Calculated properties

According to Stillinger-Weber (force field), CdZn4S5 (R3m) has a bulk modulus K of 79 GPa.
According to MACE-MPA-0 (machine-learned potential), CsRbNiF6 (F-43m, cubic) has a softest optical mode frequency at q = 0 (negative if unstable) of 64.92 1/cm.
According to r2SCAN meta-GGA, In2Fe4O9 (Pbam) has a maximum site-projected spin moment of 4.080 μ_B.
At the B3LYP level, AgGaSiO4 (I2_12_12_1, orthorhombic) (pressurized to 3 GPa) shows a computed smallest valence-to-conduction band gap at the same k-point of 3.197 eV.
At the HSE06@PBE level, an isolated sheet of PbS shows an IP of 4.68 eV.
At the DFT (PBEsol) level, PtPdAuCd (P2/m, monoclinic) shows a shortest Au–X distance (X in the first shell) of 2.819 Å and a largest Au–ligand distance in the first coordination shell of 2.888 Å.
At the revTPSS level, δ-NbN shows an electronic DOS in a window of about ±0.2 eV centered on the Fermi energy of 0.503 states/eV per atom and a mean Fermi velocity ⟨vF⟩ of 8.023 10⁵ m/s.
At the PBE+U level, ZrVO4 (Pnna, orthorhombic) shows a length of lattice vector a of 5.065 Å, a b-axis lattice constant of 9.821 Å and a unit-cell parameter c of 5.180 Å.